When Ta6MnFeIr8 in Immm is calculated with r2SCAN, the V/N is 15 Å^3/atom.
We ran r2SCAN on LaAu6 in C2/c and found that its V/N is 20 Å^3/atom.
We ran MACE-MPA-0 (machine-learned potential) on Ni6Co3Cu2Al in Immm and found that its V/N is 11 Å^3/atom.
We ran r²SCAN+D3(BJ) on Hf4S5SeTe2 in Pm and found that its V/N is 25 Å^3/atom.
We ran r2SCAN on HfAgGe2 in P4/nmm and found that its V/N is 18 Å^3/atom.
When Fr2TlAlF6 in Fm-3m is calculated with HSE06, the V/N is 20 Å^3/atom.
When SnP in R-3m is calculated with r²SCAN+D3(BJ), the V/N is 27 Å^3/atom.
We ran EAM (force field) on CoPt2Cu in I4/mmm and found that its V/N is 13 Å^3/atom.